hydrolysis of the Si–O bond in the SiO2 cluster model Si(OSiH3)F2-OSiH3 by H2O in aqueous solution, 1 further explicit water, in pure water, associative path | ωB97M-V/SMD//B3LYP-D4 (remark: this method missed its lab check; the change with temperature is unreliable) | ΔG‡ at 80 °C (maximum rise in G from the reactants or any prior minimum): 81.4 kJ/mol | log10 of the reaction rate per bond in 1/s from the Eyring equation for pure water at 80 °C: 0.8 | ΔG‡ at 160 °C (maximum rise in G from the reactants or any prior minimum): 95.8 kJ/mol | log10 of the reaction rate per bond in 1/s from the Eyring equation for pure water at 160 °C: 1.4
carbon dangling bond back-bonded to three silicon atoms near the interface of SiO2 on the polar basal faces of 4H-SiC (model #4), in the 4H-SiC, 0.9 Å away from interface 2 with SiO2, C face (000-1) | TASK (remark: one site in one model; one charge is only metastable; the same calculation in HSE06 failed its lab check) | Et − Ev (+1/0), 4H-SiC: -0.38 eV
CH2OH adsorbed on Rh(211) precovered with 1.7 (MeCp) per nm², 1.78 nm² cell | RPBE//rev-vdW-DF2 (remark: the same calculation in rev-vdW-DF2 missed its lab check on clean surfaces; the layer has a lower arrangement that the search missed) | formation energy referenced to gas-phase CH4, H2O and H2: 1.57 eV
gaseous AlMe2(SiH3), name: dimethyl(silyl)aluminium | G0W0@ωB97X-D3(BJ)//ωB97X-D3(BJ) (remark: not checked against measurements) | electron binding energy of occupied level 2, numbered downward from the highest with degenerate levels taken together: 10.4 eV | electron binding energy of occupied level 3, numbered downward from the highest with degenerate levels taken together: 12.2 eV | electron binding energy of occupied level 4, numbered downward from the highest with degenerate levels taken together: 13.2 eV | electron binding energy of occupied level 5, numbered downward from the highest with degenerate levels taken together: 13.9 eV | electron binding energy of occupied level 6, numbered downward from the highest with degenerate levels taken together: 14.1 eV | electron binding energy of occupied level 7, numbered downward from the highest with degenerate levels taken together: 17.5 eV
hexagonal AlTi2C (space group P63/mmc, hexagonal), vacancy-mediated migration of gallium, substitutional on the Al site, paired with V_Al | optB86b-vdW on r2SCAN geometries (remark: the same calculation in r2SCAN missed its lab check) | activation energy of diffusion at a fixed vacancy concentration: 0.75 eV
Al(CH3)I2 adsorbed on Al/Cu-terminated θ-CuAl2(101) | rev-vdW-DF2 (remark: this method missed its lab check; some starts fell apart, so it may be short-lived) | adsorption energy (negative values indicate binding): -1.68 eV | E_form using solid Al and CH4, HI and H2 gases as references: -2.98 eV
amorphous In-Ga-Zn oxide (In:Ga:Zn = 4:1:1), In atom (bonded to 6 O; 2.68 Å from the defect) at interstitial H (charge -1; as a hydroxyl; nearest metals In at 2.6 Å, In at 2.6 Å, In at 2.7 Å, Ga at 3.1 Å and In at 3.1 Å) | LAK on r2SCAN geometries (remark: such values missed their lab check, which had only other elements; a learned potential made the glass; metals trap two of the electrons, and in HSE06 such forms are almost never as stable as charge +1; includes a lasting rearrangement of the glass) | C_Q(¹¹⁵In): 173 MHz
cubic TaC (tantalum(IV) carbide) (space group Fm-3m, cubic), vacancy-mediated migration of antimony, C-substitutional, in a pair with V_C, rich limits at Δμi = 0 or zero vacancy formation energy, whichever is reached first, without other compounds | PBEsol on r2SCAN geometries (remark: the same calculation in r2SCAN missed its lab check; may not be converged with the cell's size; diffusion in real samples may be far faster) | diffusion activation energy at the equilibrium vacancy concentration under Ta-rich conditions: 3.43 eV | diffusion activation energy at the equilibrium vacancy concentration under C-rich conditions: 3.86 eV
hexagonal gallium mononitride, vacancy–scandium defect pair (V_N–Sc_Ga), charge +1, atom: N with 3 Ga at 1.95 Å and 1 Sc at 2.06 Å, 2.1 Å from the defect | HSE06 ΔSCF on r2SCAN geometries (remark: such values missed their lab check) | N 1s XPS chemical shift relative to the defect-free host: 0.08 eV
reaction [Sc(H2O)7]³⁺ + C6H4O2²⁻ ⇌ [Sc(C6H4O2)(H2O)4]⁺ + 3 H2O in aqueous solution, ligand, in any protonation state: catecholate | ωB97M-V/SMD//B3LYP-D4 with no outer waters (remark: this method missed its lab check; the method's mean absolute error on like measurements is 9.3 log units) | log10 of the stability constant at 25 °C: 38.7 | standard Gibbs energy of reaction (ΔrG°) at 25 °C: -221.1 kJ/mol
amorphous In-Ga-Zn oxide (In:Ga:Zn = 5:1:6), Zn atom (bonded to 5 O; 2.80 Å from the defect) at an O vacancy holding one H (charge +1; as H on metal; the missing O was bonded to 1 In and 2 Zn; nearest metals Zn at 1.9 Å, Zn at 2.0 Å, In at 2.3 Å, Zn at 2.8 Å and Zn at 3.1 Å) | r2SCAN meta-GGA (remark: not checked against measurements; a learned potential made the glass; includes a lasting rearrangement of the glass; without the cell's charged background, about 0.2 eV higher per unit of positive charge; with the core hole its sign may differ) | Zn 1s XPS binding energy shift (initial-state approximation) referenced to the mean of all Zn sites in the defect-free film: 0.02 eV | initial-state ΔBE(Zn 1s) vs. the same atom without the defect: -0.07 eV
Ru(CH3CH(CH2)CH3)F4* + H* → RuF4* + CH3CH(CH3)CH3* on the Al/Ru-terminated RuAl(110) surface | rev-vdW-DF2 (remark: this method puts whole depositions too far uphill) | reaction energy E_rxn, non-interacting separate adsorbates: -0.39 eV
the reaction Ru(Me-amd)2(CO)2* → Ru(Me-amd)2(CO)* + CO* on Ru(0001) precovered with 3.8 NH per nm², 1.59 nm² cell, Me-amd: N,N'-dimethylacetamidinate | harmonic transition-state theory on r2SCAN+rVV10//rev-vdW-DF2 (remark: the same calculation in rev-vdW-DF2 missed its lab check on clean surfaces' barriers; may be too fast, as any rise to the separated fragments isn't counted) | decadic logarithm of the forward rate coefficient in s⁻¹ at 200 °C: 9.7 | decadic logarithm of the forward rate coefficient in s⁻¹ at 300 °C: 10.3 | decadic logarithm of the forward rate coefficient in s⁻¹ at 400 °C: 10.8 | decadic logarithm of the reactive sticking coefficient at 300 °C in the absence of blocking by the layer: 0.0
hexagonal AlTa2C (space group P63/mmc, hexagonal), Pt_i migration | r2SCAN meta-GGA | Pt magnetic moment in the lowest-energy configuration: 0 μB | relaxation volume in the lowest-energy state: 14.8 Å3 | shortest Pt–Al interatomic distance in the most stable configuration: 2.28 Å | shortest Pt–Ta interatomic distance in the most stable configuration: 2.85 Å
amorphous In-Ga-Zn-O (In:Ga:Zn = 1:4:1), O atom (bonded to 2 Ga and 2 Zn; 2.93 Å from the defect) at an O vacancy (charge 0; the missing O was bonded to 1 In, 1 Ga and 2 Zn; nearest metals Zn at 1.7 Å, In at 1.7 Å, Zn at 1.8 Å, Ga at 2.4 Å and Ga at 3.6 Å) | r2SCAN meta-GGA (remark: not checked against measurements; a learned potential made the glass; with the core hole its sign may differ) | O 1s XPS binding energy shift (initial-state approximation) referenced to the mean of all O sites in the defect-free film: -0.20 eV | initial-state ΔBE(O 1s) vs. the same atom without the defect: 0.05 eV
monoclinic Al7BN8 (space group Cm, monoclinic), argon interstitial (Ar_i), ordered phase of the alloy | r2SCAN meta-GGA (remark: this charge state isn't settled) | argon Bader net charge at a total defect charge of +4: -0.12 e